Computed values

crystal  case  functional  remark  result
a-Al₂O₃-MgO-SiO₂-Y₂O₃ (35.3 mol% Al₂O₃, 18.7 mol% SiO₂ and 8.6 mol% Y₂O₃, balance MgO)  -  r²SCAN  a learned potential made the glass  static dielectric constant 9.353
a-GeO₂-BaO-SiO₂ (37 mol% BaO and 24 mol% SiO₂, balance GeO₂)  -  r²SCAN+rVV10  a learned potential made the glass  mean Born charge (Ba) 2.65 e; mean Born charge (Ge) 3.16 e; mean Born charge (O) -1.81 e; mean Born charge (Si) 3.11 e
a-Ge₄₃Se₃₆Te₂₁  -  r²SCAN+rVV10  a learned potential made the glass  harmonic heat capacity (500 K) 0.284 J/(g K); harmonic heat capacity (600 K) 0.285 J/(g K)
amorphous HfAl2O5  Ca on Hf's site, mean over sites  HSE06  this method missed its lab check; a learned potential made the glass; only 2 of 6 sites gave a value  vertical level above valence band (charge -2 to -1) 0.30 eV; vertical level below conduction band (charge -2 to -1) 5.34 eV